DFT results

PBE predicts that a (110) slab of In (space group Im-3m) (slab thickness = 13.4 Å) has a mean distance to the nearest neighbour of 3.286 Å, a distance between the film's outermost nuclei of 10.77 Å and a shortest distance between two atoms of 3.286 Å. PBE+D3(BJ) predicts that a 2D slab of HfSnS<sub>2</sub>Se<sub>2</sub> (space group Pm) (1L) has a mean distance to the nearest neighbour of 2.582 Å, a height between the outermost atoms of 3.117 Å, a lattice constant a of 3.663 Å and a lattice constant b of 6.548 Å. PBEsol predicts that a (010) slab of Na<sub>2</sub>CuF<sub>4</sub> (space group P2<sub>1</sub>/c) (slab thickness = 13.8 Å) has a mean distance to the nearest neighbour of 2.004 Å, a distance between the film's outermost nuclei of 12.70 Å and a shortest distance between two atoms of 1.899 Å. PBE+D3(BJ) predicts that a 2D slab of BiSbSeTe<sub>2</sub> (space group P2/m) (1L) has a mean distance to the nearest neighbour of 2.992 Å, a height between the outermost atoms of 7.217 Å, a lattice constant a of 4.207 Å and a lattice constant b of 7.307 Å.